Within mBEEF, an InSn2Sb(110) slab in I-42d (7.0 Å thick layer) (remark: doubtful: it includes the strain energy of another functional's geometry) is found to have a surface formation energy of 0.48 J/m². Within GGA-PBEsol, a Mg2Pb3S3Se2(11-20) slab in R3m (6.0 Å thick layer) is found to have a surface formation energy of 0.61 J/m². The (100) surface of YCuBi2 in P4/nmm (9.0 Å film) was studied in r²SCAN, where its surface formation energy equals 0.66 J/m². Within SevenNet-0 (machine-learned potential), the (10-10) surface of Sc4RhPd2Ag in R-3m (5.3 Å film) is found to have a surface formation energy of 1.10 J/m². Within GGA-PBEsol, a HfCuSiAs(100) slab in P4/nmm (3.6 Å thick layer) is found to have a surface formation energy of 1.65 J/m². an In2Al(010) slab in Fddd (7.2 Å thick layer) was studied in r²SCAN, where its surface formation energy equals 0.53 J/m². Within DFT-LDA, an ordered Ga0.5Al0.5Bi(11-20) slab in R3m (11.2 Å thick layer) (remark: doubtful: it includes the strain energy of another functional's geometry) is found to have a surface formation energy of 0.54 J/m². Within r2SCAN+rVV10, a Ti3Pd2(110) slab in P4/mmm (8.0 Å thick layer) (remark: doubtful: it includes the strain energy of another functional's geometry) is found to have a surface formation energy of 2.11 J/m². Within DFT-LDA, a Sr4S3(10-11) slab in R-3m (10.9 Å thick layer) (remark: doubtful: it includes the strain energy of another functional's geometry) is found to have a surface formation energy of 0.89 J/m². Within HSE03+SOC, a BaPdZnSb2(110) slab in P4/nmm (4.8 Å thick layer) (remark: doubtful: it includes the strain energy of another functional's geometry) is found to have a surface formation energy of 0.62 J/m². Within r2SCAN+SOC, a SrZnGa(010) slab in Imm2 (11.3 Å thick layer) (remark: doubtful: it includes the strain energy of another functional's geometry) is found to have a surface formation energy of 0.88 J/m². a Rh4Ni3Ge(100) slab in I4/mmm (9.5 Å thick layer) was studied in GGA-PBEsol, where its surface formation energy equals 2.33 J/m². Within optB88-vdW, a Pd6Ge2Sb(10-10) slab in P-62m (18.5 Å thick layer) (remark: doubtful: it includes the strain energy of another functional's geometry) is found to have a surface formation energy of 1.42 J/m². Within r²SCAN, the (110) surface of RhCu8 in I4/mmm (21.5 Å film) is found to have a surface formation energy of 1.77 J/m². Within r2SCAN+SOC, the (11-20) surface of Hf2CSb in P63/mmc (5.1 Å film) (remark: doubtful: it includes the strain energy of another functional's geometry) is found to have a surface formation energy of 1.84 J/m². Within GGA-PBEsol, the (001) surface of Ca2Pd2Au3 in C2/m (19.2 Å film) is found to have a surface formation energy of 1.23 J/m². The (010) surface of CuGe2As3 in Cc (11.9 Å film) was studied in GGA-PBEsol, where its surface formation energy equals 0.73 J/m². a Pd3NiSb8(0001) slab in R-3 (3.7 Å thick layer) was studied in HSE (remark: doubtful: it includes the strain energy of another functional's geometry), where its surface formation energy equals 0.43 J/m². Within BEEF-vdW, a CoCu3In6(11-20) slab in P3m1 (8.9 Å thick layer) (remark: doubtful: it includes the strain energy of another functional's geometry) is found to have a surface formation energy of 0.57 J/m². a TaIr5(100) slab in Cmmm (7.7 Å thick layer) was studied in HSE (remark: doubtful: it includes the strain energy of another functional's geometry), where its surface formation energy equals 3.63 J/m². a KHI2(100) slab in I4/mcm (7.9 Å thick layer) was studied in PET-OMat-S (machine-learned potential), where its surface formation energy equals 0.02 J/m². a ScNbP(010) slab in Pnma (7.1 Å thick layer) was studied in r²SCAN, where its surface formation energy equals 2.13 J/m². Within HSE, a Sc2Ru3Al(100) slab in Cmmm (8.7 Å thick layer) (remark: doubtful: it includes the strain energy of another functional's geometry) is found to have a surface formation energy of 2.11 J/m². Within HSE12s, the (010) surface of Cu2HgGeSSe3 in Cm (12.1 Å film) (remark: doubtful: it includes the strain energy of another functional's geometry) is found to have a surface formation energy of 0.42 J/m².